{"formula": "tetragonal Mg3BeSe4", "sg": "I-42m", "xc": "r2SCAN+rVV10", "mass density [g cm⁻³]": 3.51, "formation energy with respect to competing phases [meV atom⁻¹]": 51, "cohesion energy [eV/atom]": 3.81}
{"formula": "monoclinic FeAu2AlO4", "sg": "C2/m", "xc": "r2SCAN+U", "mass density [g cm⁻³]": 9.51, "formation energy with respect to competing phases [meV atom⁻¹]": 29}
{"formula": "Be9Sn4Te13", "sg": "P3m1", "xc": "r2SCAN+rVV10", "mass density [g cm⁻³]": 5.49, "cohesion energy [eV/atom]": 3.46, "electronic density of states at the Fermi level N(EF) [per eV per atom]": 0.052}
{"formula": "tetragonal Cu10HgZn4Ge4SiTe20", "sg": "I-4", "xc": "DFT-HSE06", "mass density [g cm⁻³]": 5.96, "formation energy with respect to competing phases [meV atom⁻¹]": 5}